r2SCAN+rVV10 predicts that the reaction N-H* + N-AlMe(OiPr)* → (N)2Al(OiPr)* + CH4 (later ligand exchange; following N-H* + AlMe2(OiPr) → N-AlMe(OiPr)* + CH4; the grafted Al is bonded to one N and two NH2 of the surface) on β-Si₃N₄(0001) surface with 6.0 NH₂/nm² and 6.0 NH/nm² (cell area 1.50 nm²) (remark: other bonds change too) has an out-of-plane dipole moment change per cell from the starting surface to the transition state (outward positive) of 0.03 e Å, a vacuum-referenced highest occupied level of the reacted slab once any volatile product has desorbed of -4.45 eV, a lowest unoccupied eigenvalue of the final-state slab (E_vac = 0, any gas-phase product removed) of -0.75 eV and a change in outward dipole moment per cell from the pre-reaction to the post-reaction surface (any gaseous product removed) of 0.11 e Å. LAK on r2SCAN geometries predicts that an O atom (bonded to 2 In and 1 Zn; to 3 In and 1 Zn without the defect; 3.22 Å from the defect) at an O vacancy (charge 0; the missing O was bonded to 2 In and 2 Zn; nearest metals In at 1.5 Å, In at 2.0 Å, Zn at 2.5 Å, Zn at 2.9 Å and Zn at 3.0 Å) in amorphous indium-zinc oxide (1:3 In:Zn) (remark: such values missed their lab check; a learned potential made the glass; includes a lasting rearrangement of the glass) has a nuclear quadrupole coupling constant C_Q of ¹⁷O of 3.27 MHz.